First-principles data

Within r²SCAN-D4/SMD//B3LYP-D4, Si–N bond cleavage by HF together with H3O⁺ in the silicon nitride cluster model Si(NH2)3-NHSiF3 in aqueous solution (3 further explicit waters, etchant at 1 mol/L, its parts already together, associative path) (remark: this method missed its lab check; no saddle was found, so a constrained structure stands in for it) is found to have a ΔG‡(TS1) relative to separated reactants (Si–F formation + 2 H transfers, 25 °C) of -17.9 kJ mol⁻¹.
the aqueous oxidation of the Si-H bond of SiH-H on an edge of a ten-atom cage cut from silicon and capped with H, as on a (100) face (a cluster model of silicon) by ClO⁻ (3 further explicit waters, etchant at 1 mol/L, multistep oxidation) was studied in LC-ωPBE-D3(BJ)/SMD//B3LYP-D4 (remark: this method missed its lab check; in ωB97M-V/SMD it lies below a neighboring minimum, so is no barrier from that side), where its Gibbs free energy of the first transition state (Si-O bond formation) relative to the separated reactants at 25 °C equals 55.3 kJ mol⁻¹.
Within PBE0-D3(BJ)/SMD//B3LYP-D4, the aqueous cleavage of the Si-O bond of Si(OH)3-OSi(CH3)3 (a cluster model of a silylated oxide or low-k film) by water (3 further explicit waters, in pure water, associative path) (remark: this method missed its lab check; in ωB97M-V/SMD it lies below a neighboring minimum, so is no barrier from that side) is found to have a ΔG‡(TS1) relative to separated reactants (Si–O formation + 2 H transfers, 25 °C) of 88.0 kJ mol⁻¹, a relative Gibbs energy of TS2 (hydrogen transfer, 25 °C, separated reactants as zero) of 90.8 kJ mol⁻¹ and a ΔG(TS3, Si–O cleavage) vs. separated reactants at 25 °C of 81.2 kJ mol⁻¹.
OH⁻-induced splitting of SiF3-OSiH3 (SiO2 model cluster) at its Si–O bond under aqueous conditions (1 further explicit water, etchant at 1 mol/L, associative path) was studied in LC-ωPBE-D3(BJ)/SMD//B3LYP-D4 (remark: this method missed its lab check; no saddle was found, so a constrained structure stands in for it; with so few waters the separated reactants lie too high, so the etchant seems too reactive), where its ΔG at 25 °C from the separated reactants to the first transition state (Si–O bond formation with hydrogen transfer) equals 31.6 kJ mol⁻¹.
the aqueous cleavage of the P-O bond of PH(O)(OCH2CH3)-OCH2CH3 by acid hydrolysis with H3O⁺ (3 further explicit waters, etchant at 1 mol/L, associative path) was studied in ωB97M-V/C-PCM//B3LYP-D4 (remark: this method missed its lab check; probably too high, as the hydronium must stay beside the bond), where its ΔG‡(TS1) relative to separated reactants (P–O formation + 2 H transfers, 25 °C) equals 114.0 kJ mol⁻¹ and its free energy of the product complex with respect to the isolated reactants at 25 °C equals 26.2 kJ mol⁻¹.
Within ωB97M-V/SMD//B3LYP-D4, the aqueous oxidation of the Si-C bond of SiF3-CH2SiH3 (a cluster model of SiC or SiCO) by H2SO5 (3 further explicit waters, etchant at 1 mol/L, its parts already together, multistep oxidation) (remark: this method missed its lab check; in ωB97M-V/SMD it lies below a neighboring minimum, so is no barrier from that side) is found to have a ΔG at 25 °C from the separated reactants to the first transition state (Si–O bond formation with hydrogen transfer) of 61.0 kJ mol⁻¹.
F⁻-mediated scission, with NH4⁺ present, of the Ge-Ge σ bond in GeH2(OH)-GeH3 in water (cluster model of germanium) (3 further explicit waters, etchant at 1 mol/L, its parts already together, associative path) was studied in LC-ωPBE-D3(BJ)/SMD//B3LYP-D4 (remark: this method missed its lab check; no saddle was found, so a constrained structure stands in for it), where its Gibbs free energy of the first transition state (Ge-F bond formation) relative to the separated reactants at 25 °C equals 45.5 kJ mol⁻¹.
Within ωB97M-V/SMD//B3LYP-D4, the aqueous oxidation of the Si-C bond of Si(OH)2F-CH3 (a cluster model of a low-k organosilicate) by H2SO5 (3 further explicit waters, etchant at 1 mol/L, its parts already together, multistep oxidation) (remark: this method missed its lab check; in ωB97M-V/SMD it lies below a neighboring minimum, so is no barrier from that side) is found to have a ΔG‡(TS1) relative to separated reactants (Si–O formation + 2 H transfers, 25 °C) of 60.8 kJ mol⁻¹.
the cleavage of the Si–Si bond in the Si cluster model SiF3-Si(OH)3 by aqueous F⁻ (3 further explicit waters, etchant at 1 mol/L, associative path) was studied in LC-ωPBE-D3(BJ)/SMD//B3LYP-D4 (remark: this method missed its lab check), where its Gibbs free energy of the first transition state (Si-F bond formation) relative to the separated reactants at 25 °C equals 9.2 kJ mol⁻¹, its relative Gibbs energy of intermediate 1 (adduct, 25 °C, separated reactants = 0) equals -28.8 kJ mol⁻¹, its Gibbs free energy of TS2 (Si–O bond formation with H transfer) relative to the separated reactants at 25 °C equals 38.2 kJ mol⁻¹, its ΔG(IM2) relative to isolated reactants (adduct, T = 25 °C) equals 35.9 kJ mol⁻¹, its Gibbs free energy of the Si–Si-cleavage TS3 relative to the free reactants at 25 °C equals 87.0 kJ mol⁻¹ and its G(Int3) − G(separated reactants) at 25 °C (Int3: bond cleaved, new group on the centre) equals 61.9 kJ mol⁻¹.
the aqueous cleavage of the Si-Si bond of SiH(SiH3)F-SiH3 (a cluster model of silicon) by OH⁻ with N(CH3)4⁺ (3 further explicit waters, etchant at 1 mol/L, its parts already together, associative path) was studied in LC-ωPBE-D3(BJ)/SMD//B3LYP-D4 (remark: this method missed its lab check; no saddle was found, so a constrained structure stands in for it; in ωB97M-V/SMD it lies below a neighboring minimum, so is no barrier from that side), where its ΔG at 25 °C from the separated reactants to the first transition state (Si–O bond formation with hydrogen transfer) equals 27.6 kJ mol⁻¹.